Simulation summary

At the DFT-PBEsol level, orthorhombic LuNiSn4 (#63) shows a calculated bandgap energy of 0.0 eV. At the DFT-PBEsol level, rhombohedral CaCO3 (calcium carbonate) (#155) shows a net magnetic moment μ of 0.0 Bohr magnetons per atom. At the DFT-r2SCAN level, CuScOS (P4/nmm) shows a V/N of 14 A^3/atom. According to r2SCAN+rVV10, monoclinic IrSi3As3 (#8) has a min. optical phonon freq. (Γ point) of 150 cm-1 and a highest zone-centre vibrational frequency including the LO shift of 484 cm-1. At the r2SCAN+rVV10 level, VBr3 (R-3) shows a formation energy per atom of -1.2 eV per atom. As measured, VBr3 (R-3) has a formation enthalpy of -107 kcal/mol (298 K). At the r2SCAN+rVV10, for the best-conducting or the mean polarisation level, trigonal ZrICl (#156) shows a lowest plasmon energy ħω_p (highest-conductivity or averaged polarization) of 2.33 eV. At the DFT-r2SCAN level, monoclinic Na3LuSb2F12 (#7) shows a calculated bandgap energy of 5.0 eV. At the r2SCAN+rVV10 level, GaTeI (P21/c) (remark: without LO-TO splitting) shows a highest optical phonon frequency at Γ of 238 cm-1. At the r2SCAN+rVV10 level, orthorhombic CaMgSn (#62) shows a formation energy per atom of -0.7 eV per atom. According to DFT-r2SCAN, monoclinic LiAsO2 (lithium metaarsenite) (#4) has a net magnetic moment μ of 0.0 Bohr magnetons per atom. At the r2SCAN+rVV10 level, CuSeCl (C2/m) shows a net magnetic moment μ of 0.0 Bohr magnetons per atom. At the DFT-r2SCAN level, orthorhombic Rb2P3 (#70) shows a formation energy per atom of -0.6 eV per atom. According to r2SCAN+rVV10, cubic Ba2YPO6 (#225) has a volumetric mass density of 6.37 g/cm3, an energy above the convex hull of competing phases of 251 meV/atom and an E_coh per atom of 6.06 eV per atom. According to DFT-PBEsol, hexagonal Ba2Cd2I (#194) has a phonon-limited resistivity along the most conductive direction at 300 K of 35.40 uOhm cm, an electrical resistivity anisotropy ratio (max/min) of 37.11, a Ziman resistivity ρe-ph at T = 77 K of 11.85 uOhm cm, a relative temperature coefficient of the electron-phonon resistivity, d(ln ρ)/dT, at 300 K of 0.34 % per K, a Drude scattering time τ at 300 K of 13.2 fs and a Drude plasma frequency ωp from PBEsol of 2.66 eV. At the DFT-r2SCAN level, CrNbN2 (P63/mmc) shows a maximum local magnetic moment of 2.24 μB, a saturation magnetization of 0.00 T, a magnitude of the spin polarisation P at the Fermi energy of 0.0 % and a magnetic energy difference ΔE = E_other − EFM (lowest-energy other order) of -171.2 meV per magnetic atom. According to HSE06, on the structure from r2SCAN, Ba(ClO2)2 (Imm2) has an optical dielectric constant ε∞ calculated with HSE06 of 2.63. According to DFT-r2SCAN, rhombohedral SrCa2MoO6 (#146) (no spin) has a calculated Eg^dir of 3.15 eV. According to HSE06, of the electrons alone, at long wavelengths, cubic strontium fluoride has a birefringence of 0.000 and a n of 1.446. As measured, it has a refractive index of 1.43 (single crystal, at 1064 nm). At the DFT-HSE06 level, chalcopyrite BeCN2 shows a formation energy per atom of -0.4 eV per atom. At the DFT-r2SCAN level, tetragonal NaLi2Sm2Tl4 (#139) shows a formation energy per atom of -0.3 eV per atom. According to DFT-HSE06, TaO2F (P4/mmm) (remark: without LO-TO splitting) has a highest optical phonon frequency at Γ of 525 cm-1. According to a calculation of effective masses (r2SCAN on HSE06's structure, without spin-orbit coupling), tetragonal La2ZnO4 (#139) has a r2SCAN-calculated average mh* of 0.71 m0, a m*_DOS,e of 0.59 m0, a m*e along the lightest axis of 0.52 m0, a heaviest principal electron mass of 0.79 m0, a splitting between the lowest and next conduction bands at the conduction band minimum of 1.22 eV and a hole DOS mass of 2.16 m0. According to DFT-r2SCAN, orthorhombic Zr11Ga5 (#38) has a transport spin polarization (negative if minority spins dominate) of 3 %, an ωp,min over all directions of 1.16 eV, a largest principal value of the plasma frequency tensor of 2.12 eV, a ρλ of 27.3 10⁻¹⁶ Ω m², a best-axis ρλ product of 20.8 10⁻¹⁶ Ω m² and a highest ρλ among the transport axes of 57.4 10⁻¹⁶ Ω m². According to r2SCAN+rVV10, tetragonal HfCuSiAs (#129) has a volumetric mass density of 9.12 g/cm3, an energy above the convex hull of competing phases of 2 meV/atom, an E_coh per atom of 5.29 eV per atom and a Fermi-level density of states of 0.15 per eV per atom. According to DFT-HSE06, orthorhombic LiCuCO3 (#63) has a calculated bandgap energy of 2.7 eV. At the isotropic Eliashberg theory in PBEsol level, LiLa2Pb (Fm-3m) shows a superconducting transition temperature from isotropic Eliashberg theory of 0.2 K. According to DFT-r2SCAN, tetragonal Mg2Rh5SiB2 (#127) has a net magnetic moment μ of 0.0 Bohr magnetons per atom. According to DFT-r2SCAN, monoclinic Al2Se3 (aluminum selenide) (#9) has an electron Fröhlich coupling constant α of 0.70, a large-polaron binding energy Ep (electrons) of 24.0 meV, a dimensionless Fröhlich parameter α (holes) of 1.66, a hole Fröhlich polaron binding energy E_pol of 60.3 meV, a mode-averaged longitudinal polar-optical phonon energy of 34 meV and an ε∞ (polaron model input) of 5.35. According to DFT-PBEsol, cubic Cs2LiTlF6 (#225) has a formation energy per atom of -2.5 eV per atom. At the r2SCAN+rVV10 level, tetragonal TaNiPt2 (#139) shows a net magnetic moment μ of 0.0 Bohr magnetons per atom. According to r2SCAN+rVV10, tetragonal TiCuGa2 (#123) has a volumetric mass density of 7.38 g/cm3, an E_coh per atom of 4.19 eV per atom and a Fermi-level density of states of 0.376 per eV per atom. At the DFT-HSE06 level, tetragonal KMgSb (#129) shows a calculated bandgap energy of 1.9 eV.